1. PuOBr2 in Immm: r2SCAN+rVV10 conduction-band mass along the layers 2.3 m_e, me* (DOS) 8.0 m_e, effective density of states in the conduction band at 300 K 5.7e+20 per cm³, E(next same-spin CB) − E(lowest CB) 0.05 eV, exchange splitting between the conduction band minima of the two spin channels 1.36 eV, effective hole mass 3.5 m_e
2. Fe5Co2 in I4/mmm: r2SCAN meta-GGA imaginary part of the dielectric constant due to interband transitions at 0.5 eV 32, imaginary part of the dielectric constant due to interband transitions at 0.75 eV 25, imaginary part of the dielectric constant due to interband transitions at 1 eV 24, imaginary part of the dielectric constant due to interband transitions at 1.25 eV 21, imaginary part of the dielectric constant due to interband transitions at 1.5 eV 21, imaginary part of the dielectric constant due to interband transitions at 2 eV 19